Simulation summary

[rev-vdW-DF2] the transition state for diffusion of H into the Ni/Si-terminated NiSi(111) surface, axes b < a < c, the most weakly bound atom of an adsorbed layer of 10.4 H atoms/nm² (8 per cell), with the others left on the surface, between its most stable site on the surface and that up to 2.15 Å deep: height of H relative to the top atomic plane of the clean surface = -0.31 Å, H–Ni NN distance = 1.60 Å, H–Si NN distance = 1.96 Å, r(H···H) to the closest other H in the layer = 2.05 Å, q_Bader(H) = -0.21 e
[rev-vdW-DF2] the transition state for diffusion of H into the Rh(111) surface, 1.8 H atoms/nm², between its most stable site on the surface and that up to 2.15 Å deep: height of H relative to the top atomic plane of the clean surface = -0.30 Å, H–Rh NN distance = 1.72 Å, q_Bader(H) = -0.11 e
[rev-vdW-DF2] activated complex for hydrogen diffusion into the (0001) face of ruthenium, 10.5 hydrogen adatoms per square nanometer (6 per cell), all left on the surface but the most weakly bound, which is between its best surface site and its best buried site no deeper than 2.15 Å (remark: the saddle leads to a state with another adatom moved): height of H relative to the top atomic plane of the clean surface = -0.73 Å, H–Ru NN distance = 1.81 Å, r(H···H) to the closest other H in the layer = 2.74 Å, q_Bader(H) = -0.17 e
[rev-vdW-DF2] activated complex for hydrogen diffusion into the (110) face of molybdenum, 14.3 hydrogen adatoms per square nanometer (8 per cell), all left on the surface but the most weakly bound, which is between its best surface site and its best buried site no deeper than 2.15 Å (remark: the saddle leads to a state with another adatom moved): height of H relative to the top atomic plane of the clean surface = -0.21 Å, H–Mo NN distance = 1.81 Å, r(H···H) to the closest other H in the layer = 2.40 Å, q_Bader(H) = -0.49 e